DFT results

1. AgTaCl6 (R-3): RS-DDH+SOC calculated VBM–CBM gap 4.07 eV
2. Ca₄NSbTe (Cmcm): r²SCAN+rVV10 calculated VBM–CBM gap 0.97 eV
3. intermetallic Nb₂TiMo₄ (R3m): hybrid DFT (HSE06) calculated VBM–CBM gap 0.00 eV
4. intermetallic LuTiGa (P4/nmm): WC calculated VBM–CBM gap 0.00 eV
5. Zn₆Se₅Te (P3m1): hybrid DFT (HSE06) calculated VBM–CBM gap 1.48 eV
6. zirconium titanium vanadium nitride ZrTiVN₃ (Imm2): DFT (r2SCAN) calculated VBM–CBM gap 0.00 eV
7. palladium germanide Pd₂Ge (P4/nmm): HISS calculated VBM–CBM gap 0.00 eV
8. Cd2Zn3O5 (Cm): DD-RSH-CAM calculated VBM–CBM gap 2.45 eV; vs experiment: Cd0.4Zn0.6O (alloy, wurtzite, P63mc): optical gap = 2.95 eV (direct, electrodeposited polycrystalline film, optical transmission)
9. Mg₃Cu₃S₄Te₂ (P3m1), 4 GPa: MS-PBEl calculated VBM–CBM gap 0.00 eV
10. intermetallic Ta₃V₂ (Fmmm): hybrid DFT (HSE06) calculated VBM–CBM gap 0.00 eV
11. intermetallic In₃Sn (Pm3̄m): DFT-LDA calculated VBM–CBM gap 0.00 eV; vs experiment: In3Sn (I4/mmm): band gap = 0 eV (a metal, no gap)
12. BaAgCuAs2 (I-4m2): hybrid DFT (HSE06) calculated VBM–CBM gap 0.00 eV